{"compound": "InGaZnO4 (amorphous, low density, 4.75 g/cm³)", "system": "O atom (bonded to 1 In and 2 Zn at 1.82 to 2.06 Å), defect-free, melt-quenched sample 5", "method": "r²SCAN", "remark": "such values missed their lab check; a learned potential made the glass", "C_Q (e²qQ/h) of ¹⁷O [MHz]": 3.64, "quadrupole asymmetry parameter η": 0.76}